Computed values

Compound; Space group; Method; Remark; Energy of mixing from InBi and InSb in the P4/nmm structure [meV/atom]
Bi₃In₄Sb; I4mm; DFT-HSE06; doubtful: it includes the strain energy of another functional's geometry; 2.618
In2BiSb; P4mm; DFT-HSE06; doubtful: it includes the strain energy of another functional's geometry; 2.498